crystal  space group  method  shear modulus [GPa]  Young's modulus [GPa]
AlNiTa  #216  DFT (r2SCAN)  101  253
OTiZr3  #221  r2SCAN+rVV10  77  195